Simulation summary

According to N12, the titanium phosphide Ti4P5 in I4/m, No. 87 (remark: doubtful: it includes the strain energy of another functional's geometry) has a formation energy per atom of -0.93 eV per atom.
At the DFT-PBEsol level, ordered Sn0.5Ge0.5S2 in P-42c, No. 112 (lattice fixed to that of SnGeSe4) shows a mean nearest-neighbour (NN) spacing of 2.291 Å and a mean bond length between the S site and its 2 nearest neighbours of 2.357 Å.